Computed values

an O vacancy near the interface of amorphous SiO2 on amorphous InGaZnO4 (model 2), 0.5 Å into the amorphous InGaZnO4 from interface 1
functional: DFT (r2SCAN)
remark: one site in one model; one charge is only metastable; the glass itself may hold the carrier; includes a wider rearrangement of the stack; the same calculation in HSE06 missed its lab check
E$_{t}$ − E$_{v}$ (+1/0), a-InGaZnO$_{4}$: 1.67 eV